| Formula | Symmetry | System | Theory | Vacuum work function [eV] |
|---|---|---|---|---|
| Pr2Pt4Al3 | Cmce, #64 | (041)-oriented surface | r2SCAN | 3.63 |